## VMoO5 (vanadyl molybdate) (P4/n), Fe substitutional on vanadium (Fe_V), 1 out of 4
N12 results
remark: doubtful: the moment doesn't fit the electron count, so bands are partly filled on this k-mesh
total spin moment per cell: 6.821 μ_B
maximum local spin moment: 3.673 μ_B

## CuZn2AlS4 (I-42m), Pb substitutional on Al (Pb_Al), 1 out of 5
LDA results
total spin moment per cell: 0.926 μ_B
maximum local spin moment: 0.158 μ_B

## β-aluminium titanate (Cmcm), Fe substitutional on Al (Fe_Al), 1 out of 12
r²SCAN+rVV10 results
total spin moment per cell: 5 μ_B
maximum local spin moment: 3.956 μ_B

## Ti2Mo3 (R-3m), V substituting for Mo (8-fold site), 1 in 21
r²SCAN+rVV10 results
remark: doubtful
total spin moment per cell: 2.312 μ_B